DFT results

Within r2SCANh, Ag3BiSe4 [P21/c] is found to have a magnetic moment of 0.00 μB/atom.
Within r2SCAN, Ni7Zn2Ga3 [Fmmm] is found to have a magnetic moment of 0.00 μB/atom.